Calculated properties

| formula | symmetry | system | method | remark | result |
|---|---|---|---|---|---|
| layered hexagonal (held flat) Ga0.75Sc0.25N with Gd on 16.7% of the cation sites | - | stress-free, one quasi-random Ga28Sc12Gd8N48 cell | HSE06 on r²SCAN+rVV10 geometries | not checked against measurements | relative energy (wurtzite phase = 0) 187.6 meV per formula unit |
| surface reaction COH_ads → CO_ads + H_ads on single-crystal W(110) | - | - | RPBE//rev-vdW-DF2 | not checked against measurements | reaction energy with each species adsorbed separately -0.63 eV |
| two H sitting in one O vacancy of amorphous Ga-Zn oxide having Ga:Zn = 2:1 | - | mean over sites | HSE06 (relaxed in HSE06) + transition-state theory with r²SCAN prefactors | a learned potential made the glass; not checked against measurements | log10(Γ/s⁻¹) of the minimum-barrier 2 H(metal) → H2 transition, q = 0, T = 100 °C -5.0; log10(Γ/s⁻¹) of the minimum-barrier 2 H(metal) → H2 transition, q = 0, T = 250 °C 0.2; log10(Γ/s⁻¹) of the minimum-barrier 2 H(metal) → H2 transition, q = 0, T = 400 °C 3.1 |
| isolated neutral Se–Tl atom pair | - | lowest electronic state found, head-on collision, by centre-of-mass energy | scalar-relativistic r²SCAN | not checked against measurements | distance of closest approach at 300 eV 0.947 Å; distance of closest approach at 1000 eV 0.702 Å; distance of closest approach at 3000 eV 0.514 Å |
| Ta((CH3)3CN)(N(CH3)2)3 adsorbed on Al-terminated Al3Ta(110) | - | - | detailed balance with unit sticking on rev-vdW-DF2 | this method missed its lab check on binding energies | log10(k_des/s⁻¹) at 200 °C -3.3; log10(k_des/s⁻¹) at 300 °C 1.2; log10(k_des/s⁻¹) at 400 °C 4.4 |
| IGZO | P2/m, monoclinic | gallium-on-zinc antisite complexed with zinc-site lithium, Ga and Zn ordered in rows, charge 0, atom: Li with 5 O at 1.93 to 2.46 Å, part of the defect | r²SCAN | - | ground-state Bader charge of Li 0.86 e |
| gallium arsenide | F-43m, cubic | 60° perfect dislocation, Burgers vector 1/2⟨110⟩, line along ⟨110⟩, glide plane (111), core structure: glide set, with a 5/7 ring and a single period, dipole array with cores 20 Å apart | HSE06 on r²SCAN geometries | this method missed its lab check | energy of the highest occupied state above the bulk valence band maximum, taken over both cores, for a bulk band gap of 1.36 eV 0.17 eV; lowest unoccupied level relative to the bulk VBM (over both cores, bulk band gap 1.36 eV) 1.08 eV |
| the reaction SiClCH3* → SiCH3* + Cl* on Si-terminated IrSi(011) (axes b < a < c) | - | - | harmonic transition-state theory on RPBE//rev-vdW-DF2 | - | log10(k_f/s⁻¹) at 200 °C 10.7; log10(k_f/s⁻¹) at 300 °C 11.1; log10(k_f/s⁻¹) at 400 °C 11.4; lg(k_rev/s⁻¹) at 300 °C, site-normalised, unit coverages 8.7 |
| gaseous BFBr2 | - | name: dibromofluoroborane | ωB97M-V//ωB97X-D3(BJ) | - | contribution of bromine 4p atomic orbitals to the molecular orbital that loses an electron on vertical ionization 99 %; RMS radius of the orbital vacated by vertical ionization 2.1 Å |
| F_O in amorphous In-Ga-Zn-O (In:Ga:Zn = 1:1:2) | - | charge +1, as a fluoride ion, with F bonded to Zn at 2.04 Å, Zn at 2.10 Å, Zn at 2.17 Å, Ga at 2.34 Å | r²SCAN | a learned potential made the glass | ω_max of the defect (harmonic, host fixed) 342 1/cm; Bader charge on that F atom -0.80 e |
| amorphous Si40O40N18C10H14 cell representing SiOCN with 11 at.% H | - | reaction Si-C + H2 → Si-H + H-C of one molecule with one Si-C bond, at one 1.98 Å bond picked for a low transition state, with the attacked Si bonded to 2 O, 1 N and 1 C, and the leaving C to 2 H and 2 Si at angles of 97°, 109° and 140° to the bond | r²SCAN on r²SCAN+rVV10 geometries | the same calculation in r2SCAN+rVV10 missed its lab check on reaction energies; the glass is a bond-switching model | reaction energy ΔE referenced to the isolated molecule and the bare glass, negative if favorable -1.96 eV |
| aqueous cleavage of the Hf-N bond of Hf(NH2)3-NHHf(NH2)3 (a cluster model of a nitrogen-rich nitride of Hf) by F⁻ | - | 3 further explicit waters, etchant at 1 mol/L, a path on which the metal first binds the new group | ωB97M-V/C-PCM//B3LYP-D4 | this method missed its lab check; the metal has fewer neighbors than in many solids, so may react far more easily than its film; the metal may hold too few waters; ωB97M-V's barriers on metals are below measured ones; forms with a further bridge, which can be much lower, were left out | Gibbs free energy barrier at 25 °C (largest rise from the reactants or any preceding minimum) 30.0 kJ mol⁻¹; log10 k (Eyring, per bond, k in s⁻¹, 25 °C, 1 M etchant) 7.5 |
| SiBrI adsorbate on a Si/Ti-terminated (131) slab of C54-type TiSi2 (bulk axes a < b < c) | - | - | optB88-vdW//rev-vdW-DF2 | the same calculation in rev-vdW-DF2 missed its lab check; a bond is so stretched that an adsorbate may be little more than its pieces; some starts fell apart, so it may be short-lived | formation energy ΔE_f with respect to gaseous HBr, SiH4, HI and H2 -3.93 eV |
| hydrogen-free silicon oxycarbide glass with 9 atomic percent carbon (simulated as Si42C10O64) | - | one N2 molecule, at one cell's lowest site, centred 3.27 Å from the nearest atom of the undisturbed glass, closest contact N to O 3.07 Å | PBE0-D3(BJ) on r²SCAN+rVV10 geometries | not checked against measurements; the glass is a bond-switching model; for the intact gas, which may also react with the glass | binding energy of the dissolved species in the host (free gas as zero, negative if bound) -0.29 eV |
| amorphous In-Ga oxide (In:Ga = 1:1) | - | O atom (of a hydroxyl; neighbours In at 2.17 Å (which has 6 O), In at 2.29 Å (7 O), In at 2.31 Å (5 O); H at 0.979 Å; 0.98 Å from the defect) at interstitial H (charge -1; as a hydroxyl; nearest metals In at 2.4 Å, Ga at 2.5 Å, In at 2.5 Å, In at 2.7 Å and Ga at 3.0 Å) | LAK ΔSCF on r²SCAN geometries | a learned potential made the glass; metals trap two of the electrons, and in HSE06 such forms are almost never as stable as charge +1; includes a lasting rearrangement of the glass; without the cell's charged background, about 0.2 eV higher per unit of positive charge | O 1s core-level shift (CLS) from the mean O binding energy in the pristine film 0.52 eV |
| polar orthorhombic (Pca21) ZrO2 with Sc on 6.25% of the cation sites and compensating vacancies on 1.56% of the O sites | - | (111) film at +3% biaxial strain, one quasi-random Zr30Sc2O63 cell | r²SCAN+rVV10 | the polar phase is strongly distorted | effective coordination number of Sc 5.8; mean bond length at Sc sites 2.134 Å; effective coordination number of Zr 6.4; mean bond length at Zr sites 2.147 Å; effective coordination number of O 3.3; mean bond length at O sites 2.149 Å |